Q: What does r²SCAN give for Li hopping between interstitial positions in niobium subnitride (space group P-31m)?
A: The Q_B(Li, TS) from Bader charge analysis is 0.74 e, the local magnetic moment on Li in the transition state is 0 μB, the V_rel (saddle point) is 9.1 Å^3, the minimum Li-Nb distance at the transition state is 2.05 Å and the minimum Li-N distance at the transition state is 2.61 Å.